Simulation summary

When a (101)-oriented intermetallic VWSn surface [I4/mmm] (6.2 Å thick layer) is calculated with AM05, the work function is 3.38 eV.